Computed values

With WC, we obtain for a sheet of WSTe (space group Pm) (2 layers) an electron band mass of 0.44 m_e.
With r2SCAN meta-GGA, we obtain for AlGaSb<sub>2</sub>O<sub>8</sub> (space group P2) an electron band mass of 0.28 m_e.
Calculations on Al<sub>3</sub>GaSe<sub>2</sub>S<sub>2</sub> (space group Cm) with rev-vdW-DF2 (remark: doubtful) yield an electron band mass of 0.72 m_e.
With optB86b-vdW, we obtain for ordered CaSe<sub>0.8</sub>Te<sub>0.2</sub> (space group I4/m) (remark: doubtful) an electron band mass of 0.39 m_e.
Calculations on Ga<sub>2</sub>Al<sub>3</sub>AsSb<sub>4</sub> (space group Cm) with r2SCAN meta-GGA (remark: doubtful) yield an electron band mass of 0.09 m_e.
Calculations on AgAlS<sub>2</sub>O<sub>8</sub> (space group C2/m) with HLE17 yield an electron band mass of 0.68 m_e.
Calculations on GeSbTe (space group Pnna) with HISS yield an electron band mass of 0.37 m_e.
With r2SCAN meta-GGA, we obtain for SrZn2F6 (space group C2/m) an electron band mass of 0.55 m_e.
With r2SCAN+D3(BJ), we obtain for YInSe<sub>2</sub>S (space group Cm) an electron band mass of 0.20 m_e.
With DFT (PBEsol), we obtain for KSnF<sub>3</sub> (space group R-3) an electron band mass of 1.21 m_e.
With r2SCAN meta-GGA, we obtain for K<sub>2</sub>TeI<sub>2</sub>Br<sub>2</sub> (space group Fmmm) an electron band mass of 0.42 m_e.
Calculations on Ga<sub>5</sub>NP<sub>4</sub> (space group Imm2) with r2SCAN meta-GGA yield an electron band mass of 0.13 m_e.
With HSE06+D3(BJ), we obtain for an atomically thin sheet of V<sub>2</sub>O<sub>5</sub> (space group P2<sub>1</sub>/c) (1 layer) an electron band mass of 0.79 m_e.
Calculations on In4TeSe2S (space group Pm) with DFT-LDA (remark: doubtful: the gap is so narrow that the bands may be inverted) yield an electron band mass of 0.07 m_e.
Calculations on Sr<sub>6</sub>HfO<sub>8</sub> (space group Fm-3m) with mBJ yield an electron band mass of 0.75 m_e.
With BEEF-vdW, we obtain for NaScP2O7 (space group C2) (remark: doubtful) an electron band mass of 3.44 m_e.
Measurements on Bi2Te3 (tetradymite, R-3m) find an electron mass of 0.58 m_e (density-of-states). With r2SCAN+D3(BJ), we obtain for Bi<sub>2</sub>Te<sub>3</sub> (space group Pnma) (remark: doubtful) an electron band mass of 0.22 m_e.
Calculations on Na<sub>2</sub>LiCoH<sub>6</sub> (space group Fm-3m) with r2SCAN meta-GGA yield an electron band mass of 0.93 m_e.
With r2SCAN+rVV10, we obtain for SrPdF6 (space group R-3m) (remark: doubtful) an electron band mass of 1.50 m_e.
Calculations on TlCdAsBr<sub>6</sub> (space group P312) with DFT (PBEsol) yield an electron band mass of 1.28 m_e.
With DFT (PBEsol), we obtain for NaAuPbSe<sub>2</sub> (space group P2/c) an electron band mass of 0.27 m_e.
Calculations on an atomically thin sheet of ZrTeSe<sub>4</sub> (space group C2/m) (2 layers) with rVV10 yield an electron band mass of 0.15 m_e.
Calculations on CsCdTlCl<sub>6</sub> (space group P312) with r2SCAN+D3(BJ)-ATM yield an electron band mass of 1.21 m_e.
Calculations on Ca2CdPAs (space group Cmc21) with HSE06 hybrid DFT yield an electron band mass of 0.17 m_e.
With r2SCAN meta-GGA, we obtain for Ga2Al2Te5Se (space group P1) an electron band mass of 0.24 m_e.
With HSE06+D3(BJ), we obtain for ordered WS<sub>1.5</sub>Te<sub>0.5</sub> (space group Cm) an electron band mass of 0.48 m_e.
With HSE06 hybrid DFT, we obtain for Mg3SnSe4 (space group I-42m) (remark: doubtful) an electron band mass of 0.57 m_e.
Calculations on Rb<sub>2</sub>SnZn<sub>2</sub>Te<sub>4</sub> (space group C2/m) with DFT (PBEsol) (remark: doubtful) yield an electron band mass of 0.40 m_e.
Calculations on Ca<sub>2</sub>SCl<sub>2</sub> (space group P-3m1) with r2SCAN+D3(BJ) yield an electron band mass of 0.66 m_e.
Calculations on Sn4PtS3Se7 (space group Cm) with r2SCAN+rVV10 (remark: doubtful: differences from other cells or methods may come from unequal k-meshes, smearings or other settings) yield an electron band mass of 0.64 m_e.
Calculations on Al<sub>2</sub>BP<sub>2</sub>As (space group I-4m2) with PBEsol+D3 yield an electron band mass of 0.32 m_e.
With rev-vdW-DF2, we obtain for Sn<sub>2</sub>InSbTe<sub>5</sub> (space group P2<sub>1</sub>) (remark: doubtful) an electron band mass of 0.37 m_e.